DFT results

Calculations on Cd-doped GaSe (10^19 cm⁻³) grown at 530 °C with an anion share of 1 with VASP (PBEsol with hybrid band edges) yield a decimal logarithm of the hole number density per cubic centimetre of 15.76, an acceptor ionization energy of 0.177 eV, a log₁₀ of the concentration of compensating charges in cm⁻³ of 18.64 and a supersaturation of the dopant of 0.640 eV. With VASP (PBEsol with hybrid band edges), we obtain for Al/N co-doped 4H-SiC (N_Al = 10^19.5 cm⁻³, N_N = 10^19 cm⁻³, T_growth = 2200 °C, anion share = 0.7) a decimal logarithm of the hole number density per cubic centimetre of 15.16 and a supersaturation of the dopant of -0.695 eV. Calculations on Cd-doped GaS (10^17.68 cm⁻³) grown at 900 °C with an anion share of 0.77 with VASP (PBEsol with hybrid band edges) yield a decimal logarithm of the hole number density per cubic centimetre of 9.087, a log₁₀ of the concentration of compensating charges in cm⁻³ of 17.64, a log10 of the solubility limit in cm⁻³ of 17.92 and a supersaturation of the dopant of -0.0897 eV. Calculations on CuGaO2, doped with 10^15.8 cm⁻³ Mg, grown at 1100 °C with anion share 1 and copper share 0.5 and 10^−2 bar of hydrogen, annealed at 775 °C with VASP (PBEsol) (remark: hydrogen from H2 or its compound with the anion, whichever gives it the lower chemical potential) yield a decimal logarithm of the hole number density per cubic centimetre of 20.86 and a log₁₀ of the concentration of compensating charges in cm⁻³ of 19.14. With HSE06 defect energies with mass action, we obtain for Nb-doped WSe2 (10^19 cm⁻³) grown at 1000 °C with an anion share of 0.7 a decimal logarithm of the hole number density per cubic centimetre of 18.17, a log10 of the solubility limit in cm⁻³ of 20.96 and a supersaturation of the dopant of -1.10 eV. With VASP (PBEsol with hybrid band edges), we obtain for CuI, doped with 10^15.1 cm⁻³ S, grown at 350 °C with anion share 1 a decimal logarithm of the hole number density per cubic centimetre of 19.48, an acceptor ionization energy of 0.327 eV, a log₁₀ of the concentration of compensating charges in cm⁻³ of 17.88, a log10 of the solubility limit in cm⁻³ of 19.16 and a supersaturation of the dopant of -0.289 eV. With VASP (PBEsol with hybrid band edges), we obtain for zinc-doped GaAs with a dopant concentration of 10^17.85 cm⁻³, annealed at 400 °C after growth at 720 °C, an anion share of 0.5 and a hydrogen partial pressure of 10^−1 bar a decimal logarithm of the hole number density per cubic centimetre of 17.78, a log₁₀ of the concentration of compensating charges in cm⁻³ of 13.67 and a supersaturation of the dopant of -0.758 eV. Calculations on K-doped SnS (10^19.25 cm⁻³) grown at 250 °C with an anion share of 1 with our DFT code (r2SCAN) yield a decimal logarithm of the hole number density per cubic centimetre of 19.39 and a supersaturation of the dopant of 0.165 eV. With VASP (PBEsol), we obtain for GaAs–GaP alloy (50% GaP) doped with Mg to 10^18.1 cm⁻³, grown at 1000 °C, anion share 0 and a hydrogen partial pressure of 10^−2 bar, with a post-growth anneal at 500 °C a decimal logarithm of the hole number density per cubic centimetre of 18.02, a log₁₀ of the concentration of compensating charges in cm⁻³ of 14.25 and a supersaturation of the dopant of -0.359 eV. With HSE06 defect energies with mass action, we obtain for Ta-doped WS2 (10^20.55 cm⁻³) grown at 1100 °C with an anion share of 0.3 a decimal logarithm of the hole number density per cubic centimetre of 20.55 and a supersaturation of the dopant of -0.146 eV. Calculations on Cu-doped ZnTe (10^16.7 cm⁻³) grown at 925 °C with an anion share of 0.79 with HSE (33% exact exchange) defect energies in mass action yield a decimal logarithm of the hole number density per cubic centimetre of 17.53, a log10 of the solubility limit in cm⁻³ of 21.31 and a supersaturation of the dopant of -1.43 eV. With VASP (PBEsol with hybrid band edges), we obtain for as-grown Ge:Ga (Ga concentration 10^20.04 cm⁻³, growth at 700 °C) a decimal logarithm of the hole number density per cubic centimetre of 20.04, a log₁₀ of the concentration of compensating charges in cm⁻³ of 12.59, a log10 of the solubility limit in cm⁻³ of 20.49 and a supersaturation of the dopant of -0.276 eV. With HSE06 defect energies in mass action, we obtain for 4H-SiC grown at T = 1600 °C with anion share 1 and doped with Ga to 10^18.6 cm^-3 a decimal logarithm of the hole number density per cubic centimetre of 16.68, a log₁₀ of the concentration of compensating charges in cm⁻³ of 13.92 and a supersaturation of the dopant of 0.0588 eV. Calculations on zinc-doped BP with a dopant concentration of 10^17.15 cm⁻³, annealed at 700 °C after growth at 1100 °C, an anion share of 0 and a hydrogen partial pressure of 10^−1 bar with VASP (PBEsol) yield a decimal logarithm of the hole number density per cubic centimetre of 16.75, an acceptor ionization energy of 0.148 eV and a supersaturation of the dopant of 0.882 eV. Calculations on arsenic-doped ZnTe with a dopant concentration of 10^19.43 cm⁻³, annealed at 700 °C after growth at 1000 °C, an anion share of 0.3 and a hydrogen partial pressure of 10^0 bar with HSE (33% exact exchange) defect energies in mass action yield a decimal logarithm of the hole number density per cubic centimetre of 19.42 and a log₁₀ of the concentration of compensating charges in cm⁻³ of 17.39. Calculations on Zn-doped InP (10^17.1 cm⁻³) grown at 800 °C with an anion share of 1 with our DFT code (r2SCAN) yield a decimal logarithm of the hole number density per cubic centimetre of 17.08, an acceptor ionization energy of 0.0331 eV, a log₁₀ of the concentration of compensating charges in cm⁻³ of 14.35, a log10 of the solubility limit in cm⁻³ of 18.62 and a supersaturation of the dopant of -0.467 eV.